DFT results

rhombohedral MoSeTe (space group R3m, #160) by HSE06@PBE -> calculated band gap Eg 0.94 eV
trigonal copper indium gallium oxide Cu2InGaO4 (space group P-3m1, #164), under biaxial strain of +2.4% in the (0001) plane by WC -> calculated band gap Eg 0.37 eV